Simulation summary

Calculations on Ba2Te2SeS in P1 with DFT (r2SCAN) yield an energy of formation of -1.50 eV per atom.
Calculations on Pt4BP in P4/mmm with SevenNet-l3i5 (machine-learned potential) yield an energy of formation of -0.20 eV per atom.
With PET-OMat-S (machine-learned potential), we obtain for Sn4STe3 in C2/m an energy of formation of -0.31 eV per atom.
With DFT (PBEsol), we obtain for Sr3CaSe8 in P2 an energy of formation of -1.33 eV per atom.
With DFT (r2SCAN), we obtain for Lu2PdAg in P4/mmm an energy of formation of -0.64 eV per atom.
Calculations on TaRuCoCu in F-43m with DFT (r2SCAN) yield an energy of formation of -0.03 eV per atom.
With DFT-LDA, we obtain for InAl3N3P in Amm2 an energy of formation of -0.80 eV per atom.
Calculations on Li2B2STe2Se in C2 with PET-MAD-S 1.6 (machine-learned potential) yield an energy of formation of -0.53 eV per atom.
With hybrid DFT (HSE06), we obtain for VCr7 in I4/mmm (remark: doubtful: a missing or small moment may come from starting with too little spin, or none) an energy of formation of 0.86 eV per atom.
With MACE-MPA-0 (machine-learned potential), we obtain for ScCdPt4 in F-43m an energy of formation of -0.65 eV per atom.
Calculations on TaPO in P21/c with DFT-LDA (remark: doubtful: it includes the strain energy of another functional's geometry) yield an energy of formation of -1.60 eV per atom.
With SevenNet-l3i5 (machine-learned potential), we obtain for ScZrNi2 in Fm-3m an energy of formation of -0.45 eV per atom.
With DFT (PBEsol), we obtain for LaTlO3 in P63/mmc an energy of formation of -2.12 eV per atom.
Calculations on Cd3HgSSe3 in Amm2 with DFT (r2SCAN) yield an energy of formation of -0.63 eV per atom.
Calculations on ScAgCuSn in F-43m with vdW-DF-cx (remark: doubtful: it includes the strain energy of another functional's geometry) yield an energy of formation of -0.31 eV per atom.
With hybrid DFT (HSE06), we obtain for Cs3AgAuCl2Br3 in I4mm an energy of formation of -1.31 eV per atom.